Simulation summary

crystal  system  theory  remark  result
[Cr(CH3N5)(OH)(H2O)4]²⁺ in aqueous solution  octahedral, quartet, ligand bound by 1 ring N, protonated at ring N; ligand, in any protonation state: 5-aminotetrazolate  B3LYP-D4/C-PCM with 12 explicit outer waters  -  average distance between Cr and the coordinating ring N of the ligand 2.054 Å; mean Cr–O(hydroxido) bond length 1.908 Å; average Cr–Ow bond distance 2.028 Å; no. of H-bonds donated to outer H₂O 9; number of solute–outer water hydrogen bonds with the solute as acceptor 2
La-doped wurtzite Al0.75Sc0.25N with La on 16.7% of cation sites  (0001) thin film under 0% biaxial strain, one quasirandom Al28Sc12La8N48 supercell, monodomain state  DFT (LDA)  not checked against measurements  piezoelectric coefficient e33 2.27 C m⁻²; piezoelectric coefficient e31 -0.76 C m⁻²; piezoelectric coefficient e15 -0.61 C m⁻²; e31,f piezoelectric coefficient of a substrate-clamped film -2.12 C m⁻²